Simulation summary

With r2SCAN, we obtain for HfZrSi2 (P4/mmm) (+3% uniaxial strain along [100], other dimensions held) (remark: without LO-TO splitting) a top optical phonon of 356 cm⁻¹.
With PBEsol, we obtain for GdPdSn (P-62m) (remark: without LO-TO splitting) a top optical phonon of 186 cm⁻¹.
Calculations on CoSb2O6 (P-31m) with N12 (remark: without LO-TO splitting) yield a top optical phonon of 655 cm⁻¹.
Calculations on NaCuBrI (P3m1) with PBEsol (remark: without LO-TO splitting) yield a top optical phonon of 182 cm⁻¹.